Calculated properties

Formula & Symmetry & System & Theory & Remark & Change in the work of rigid separation from the pure host value, per gold atom [eV] & Peak tensile stress in unrelaxed cleavage [GPa] & Relative change in maximum cleavage stress compared with the pristine crystal [%] \\
\hline
Al & Fm-3m & cleavage through a sheet of Au on Al sites in the (111) plane, gold sheet concentration 3.63/nm², equivalent to 1 in every 4 primitive planar cells, neutral supercell, split at an interlayer distance of 2.30 Å & r2SCAN & not checked against measurements & -0.26 & 12.7 & -7.0 \\